the lutetium yttrium aluminum oxide LuYAl₂O₆ (Pmn2₁) was studied in DFT-r2SCAN, where its magnetic moment equals 0.00 μ_B/atom.
a (100)-oriented orthorhombic sodium chromate surface (ISPIN = 1) was studied in DFT-r2SCAN, where its surface energy σ equals 0.39 J/m^2.
Within derived from HSE06, and from the study of a defect (r²SCAN, against HSE06's band edges), the point defect Na(Sr) in strontium bismuth indium oxide Sr₂BiInO₆ (P2₁/c) is found to have an energy separation between the dopant's acceptor level and the closer band edge of 0.72 eV.
Within DFT-r2SCAN, Na₈Mg₂In₄SnGeTeSe₄S₁₁ (P1) is found to have a modulus of rigidity (G) of 12 GPa and a Young's modulus E of 31 GPa.
Within HSE06+D3, copper gallium oxide (I4̄2d) is found to have a magnetic moment of 0.00 μ_B/atom.
The (001) surface of LaSiC6 (Pmmn) was studied in r²SCAN+D4, where its surface energy σ equals 0.22 J/m^2.
Within RPBE, the silver bismuth telluride AgBi₂Te₄ (R3̄m) (remark: on (0001)) is found to have a potential of zero charge (RPBE) of 0.30 V and a RPBE electric double-layer capacitance of 16.2 μF/cm².
Within DFT-r2SCAN, LaB₂C₂ (P4/mbm) is found to have a modulus of rigidity (G) of 120 GPa and a Young's modulus E of 292 GPa.